## the first transition state in the aqueous cleavage of the Si-O bond of Si(OH)2F-OSi(OH)3 (a cluster model of SiO2) by acetic acid, 3 further explicit waters, etchant at 1 mol/L, associative path; at this point: Si-O forms
ωB97M-V/SMD//B3LYP-D4 results
WBI of the Si–O bond to the leaving group: 0.72
IAO charge on the central Si atom: 1.97 e
partial charge on the leaving oxygen from intrinsic atomic orbital analysis: -1.02 e
Wiberg index of the developing Si···O bond: 0.19